Compound; Symmetry; Case; Theory; Remark; Result
CaBa2SeO6; #225; (100) surface plane; DFT-r2SCAN; -; surface energy 0.98 J/m2
ordered Ba0.25Sr0.75Te0.5Se0.5; #166; -; a learned potential, harmonic, on a structure that the potential relaxed and DFT didn't; -; "lowest optical phonon at Γ (negative if imaginary) by a learned potential 51 cm⁻¹; highest phonon at Γ without the LO shift by a learned potential 157 cm⁻¹; lowest phonon among the waves that double the cell (negative if imaginary) by a learned potential 38 cm⁻¹; most imaginary phonon (negative, or 0 if there is none) by a learned potential 0 cm⁻¹; top of the phonon spectrum by a learned potential 185 cm⁻¹; mean phonon frequency by a learned potential 103 cm⁻¹"
half-Heusler MgLiAs; -; (211) surface plane; DFT-r2SCAN; -; surface energy 0.93 J/m2
barium nickel germanide Ba2NiGe2; #12; -; DFT-r2SCAN; -; magnetic moment 0.00 μB/atom
CrLiSiO4; #62; -; DFT-HSE06; the magnetic order is undecided; magnetic moment 0.00 μB/atom
potassium silver tin oxide K3AgSn2O6; #4; -; DFT-r2SCAN; -; formation energy -1.53 eV/atom
RhSiTe; #14; (100) surface plane; DFT-r2SCAN; on (100), next to Rh; "barrier to splitting adsorbed H2 in r2SCAN 0.18 eV; energy of H2's fragments side by side in r2SCAN -0.08 eV; transition-state energy for splitting H2 in r2SCAN -0.05 eV"
scandium titanium nitride ScTi5N4; #47; -; DFT-r2SCAN; -; bulk modulus 196 GPa
Pt3OsSb3As3Te2; #4; neutral V_Sb; r²SCAN+rVV10; -; change of the net moment by a vacancy 0.93 μB
PtGe2Te2I2Br2; #164; -; rev-vdW-DF2; -; computed band gap 0.63 eV
Sr2AlNbO6; Fm-3m; -; G0W0 with spin-orbit coupling; -; computed band gap 5.07 eV
Cu3SCl2; #44; -; DFT-r2SCAN; -; volume 18.9 Å³/atom
PaPt2In; Amm2; -; DFT-r2SCAN; -; bulk modulus 148 GPa
ordered ThTe1.5Se0.5; #11; (101) surface plane; r²SCAN+rVV10; -; surface energy 0.65 J/m2
Ag16Cd7PdGe8S32; P1; -; r²SCANh; -; computed band gap 1.02 eV
thulium aluminum oxide Tm3AlO6; #14; -; DFT-r2SCAN; -; volume 11.5 Å³/atom
ordered Hf2IrPdSnSb0.5As0.5; #160; He_i; DFT-r2SCAN; -; "binding energy of one added He atom -0.99 eV; volume that one added He atom takes up 2.4 Å³; change of the cell's net moment with one He atom added 0.00 μB"
zirconium tantalum carbide Zr2TaC3; #71; -; DFT-r2SCAN; -; "density 8.97 g/cm³; energy above competing phases 10 meV/atom; cohesive energy 7.94 eV/atom; states at Fermi level 0.22 per eV per atom"
AlSr3O4F; #140; -; r²SCAN+rVV10; -; volume 14.0 Å³/atom
zirconium tantalum germanide ZrTa11Ge24; #21; -; DFT-r2SCAN; -; bulk modulus 159 GPa
Zn3C4H4Cl6; #2; -; DFT-r2SCAN; -; volume 17.3 Å³/atom
Sc5MgCu4; P4/m; (101) surface; DFT-r2SCAN; -; surface energy 1.48 J/m2
Ti-Ru-Ga compound TiRu4Ga5; #164; (11-20) surface plane; DFT-r2SCAN; -; work function 4.44 eV
Ta-Ru compound Ta2Ru3; #139; (001) surface plane, sites: 1; RPA, on RPBE's structures; -; adsorption energy of H in the RPA -0.37 eV
NbBO4; I41/amd; -; the study of doping limits (r²SCAN, against HSE06's band edges); -; "p-type doping limit above the valence-band top 0.99 eV; n-type doping limit below the conduction-band bottom -0.73 eV"
barium copper scandium sulfide BaCuScS3; #63; -; the study of doping limits (r²SCAN, against HSE06's band edges); -; "p-type doping limit above the valence-band top -0.56 eV; n-type doping limit below the conduction-band bottom 0.22 eV"
ordered AlAs0.25P0.75; #31; -; DFT-r2SCAN; -; bulk modulus 87 GPa
MnCaGeO4; #14; -; r²SCAN+U; -; "largest atomic moment 4.27 μB; magnetisation 0.00 T; lead of parallel spins over the best other order -6 meV per magnetic atom"
SrMgTe2; R-3m; -; DFT-r2SCAN; -; formation energy -1.48 eV/atom
yttrium indium oxide Y2In4O9; #185; -; r²SCAN for the defects, against the other code's G0W0 band edges; -; "p-type doping limit above G0W0's valence-band top 1.57 eV; n-type doping limit below G0W0's conduction-band bottom -1.33 eV"
PbY2O2; I4/mmm; (105) surface; DFT-r2SCAN; on (105), next to Pb and Y; "barrier to splitting adsorbed H2 in r2SCAN 0.11 eV; transition-state energy for splitting H2 in r2SCAN -0.01 eV"
YHfSb; P4/nmm; -; DFT-r2SCAN; -; magnetic moment 0.00 μB/atom